1. Au1 Ge3 Ir4 La2 (P-4m2): DFT-r2SCAN permittivity at 633 nm (ε1) -0.23, permittivity at 633 nm (ε2) 19